| formula | symmetry | theory | remark | enthalpy of mixing ΔH_mix from the P3m1 end members AlBN2 and ScBN2 [meV/atom] |
|---|---|---|---|---|
| ScAl2B3N6 | P31m | WC | doubtful: the cell and its end members may not have kept one structure | 10.41 |